Simulation summary

rock salt lithium bromide was studied in RPBE, where its formation enthalpy equals -1.52 eV/atom. Measurements on it find a formation enthalpy of -83.9 kcal/mol, or -1.82 eV/atom (NaCl type, 298 K).